DFT results

[PET-MAD-S 1.6 (machine-learned potential)] Ta5W3 (space group Im-3m): enthalpy of mixing ΔH_mix with respect to pure Im-3m tungsten and Im-3m tantalum = -55.23 meV atom⁻¹, Poisson's ratio (Voigt–Reuss–Hill average) = 0.369, longitudinal wave speed c_L in a polycrystal = 3.667 km/s, polycrystalline transverse sound velocity = 1.669 km/s, Θ_D (elastic) = 217.4 K